Simulation summary

volume diffusion of silicon in iridium by DFT-PBEsol (remark: the same calculation in r2SCAN missed its lab check) → Si–V pair migration energy (Ir sites) 1.88 eV